First-principles data

## a-InGaZnO4, Zn atom (bonded to 4 O; 2.98 Å from the defect) at an O vacancy holding one H (charge +1; as H on metal; the missing O was bonded to 1 In, 1 Ga and 1 Zn; nearest metals Ga at 1.7 Å, Zn at 2.1 Å, In at 2.3 Å, Zn at 2.8 Å and Zn at 3.0 Å)
r²SCAN results
remark: such values missed their lab check; a learned potential made the glass
⁶⁷Zn quadrupole coupling constant (C_Q): 33.1 MHz
asymmetry parameter of the nuclear quadrupole interaction: 0.68